{"compound": "Mn4Co4GeSi3", "space_group": "Pm, #6", "method": "r2SCAN", "energy of formation [eV per atom]": -0.40}
{"compound": "Gd2ZrO5", "space_group": "Cmcm, #63", "method": "HSE06", "electronic permittivity": 3.56, "lowest optical vibration at Γ [cm⁻¹]": 83, "highest vibration at Γ, with the longitudinal shift [cm⁻¹]": 758}
{"compound": "Zr2Ti3Si4", "space_group": "P2_1/c, #14", "system": "(100) slab, sites: 1", "method": "RPA, on RPBE's structures", "adsorption energy of H in the RPA [eV]": -0.73}
{"compound": "Dy3Au4Zn2", "space_group": "Amm2", "method": "r2SCAN+rVV10", "bulk modulus [GPa]": 106}
{"compound": "Ag2CdSiSe2S2", "space_group": "C2, #5", "method": "r2SCAN", "energy of formation [eV per atom]": -0.50}
{"compound": "LiNiNbO4", "space_group": "P4122", "method": "r2SCAN+U", "density [g/cm³]": 4.78, "energy above competing phases [meV/atom]": 44}
{"compound": "LiTi5Te10", "space_group": "P-1, #2", "method": "r2SCAN+rVV10", "surface energy of the lowest termination of the easiest face [J/m²]": 0.19, "work function of the lowest termination of the easiest face [eV]": 4.98}
{"compound": "Mo2IrB2", "space_group": "Pnnm, #58", "system": "(221) slab", "method": "r2SCAN", "adsorption energy of O by r2SCAN [eV]": -1.14, "adsorption energy of N by r2SCAN [eV]": -1.24, "adsorption energy of N less that of O by r2SCAN [eV]": -0.102}
{"compound": "spinel Y2MgS4", "space_group": "Fd-3m", "method": "HSE06", "calculated least direct gap [eV]": 2.79, "calculated band gap with spin-orbit coupling [eV]": 2.75, "density [g/cm³]": 3.18, "energy above competing phases [meV/atom]": 11, "measured": "Y2MgS4 (phase not stated): band gap 2.38 eV (monoclinic); Y2MgS4 (α, Yb3S4 type, Pnma): density 3.62 g/cm³ (low-temperature modification, direct density measurement)"}
{"compound": "Lu2FeCo2", "space_group": "Immm, #71", "method": "r2SCAN", "surface energy of the lowest termination of the easiest face [J/m²]": 1.10, "work function of the lowest termination of the easiest face [eV]": 3.53}
{"compound": "YSc(BO3)2", "space_group": "R-3", "method": "HSE06", "calculated least direct gap [eV]": 6.62}
{"compound": "Zr40Si10N19Cl", "space_group": "Cm", "system": "no spin", "method": "r2SCAN", "energy of formation [eV per atom]": -1.38}